{"compound": "short-circuited TiN(111)/ZrO₂(001)/TiN(111) capacitor with a polar Pca2_1 film and Ti-terminated electrodes", "system": "8 cation planes thick, rock-salt TiN strained to fit the film, abrupt single-domain model, polarization counted from cubic fluorite, with 1/2 H added for each outermost cation at its top interface, polarized toward the top interface, at the interface that the polarization points toward", "method": "r²SCAN+rVV10", "remark": "not checked against measurements; the film reconstructed here", "N_contacts/A for Zr(film)–Ti(electrode) [per nm²]": 25.0, "minimum distance between Zr in the film and Ti in the electrode [Å]": 2.86, "mean contact distance between the film's zirconium and the electrode's titanium atoms [Å]": 3.29}
{"compound": "amorphous Ga-Zn-O with Ga:Zn = 1:1", "system": "O atom (bonded to 1 Ga and 2 Zn; 1.64 Å from the defect) at interstitial H (charge -1; as a hydroxyl; nearest metals Zn at 2.3 Å, Zn at 2.5 Å, Zn at 2.6 Å, Zn at 2.6 Å and Ga at 2.8 Å)", "method": "r²SCAN", "remark": "not checked against measurements; a learned potential made the glass; metals trap two of the electrons; without the cell's charged background, about 0.2 eV higher per unit of positive charge; with the core hole its sign may differ", "initial-state O 1s core-level shift (CLS) from the mean O binding energy in the defect-free film [eV]": -0.07, "initial-state ΔBE(O 1s) vs. the same atom without the defect [eV]": 0.22}
{"compound": "hexagonal V₂AlC", "space_group": "P6₃/mmc", "system": "Ga hopping between interstitial positions", "method": "optB86b-vdW on r²SCAN geometries", "remark": "not checked against measurements", "migration barrier within the (001) plane [eV]": 0.20, "upper limit on the migration energy for diffusion in all three dimensions [eV]": 6.31, "solution energy at the highest saddle point, relative to bulk Ga [eV]": 3.17}
{"compound": "cubic TiN", "space_group": "Fm3̄m", "system": "vacancy-mediated migration of Be, Ti-substitutional, in a pair with V_Ti, rich limits at Δμi = 0 or zero vacancy formation energy, whichever is reached first, without other compounds", "method": "RPBE on r²SCAN geometries", "remark": "the same calculation in r2SCAN missed its lab check; diffusion in real samples may be far faster", "Q with thermal equilibrium vacancies (Ti-rich limit) [eV]": 4.41, "Q with thermal equilibrium vacancies (N-rich limit) [eV]": 2.65}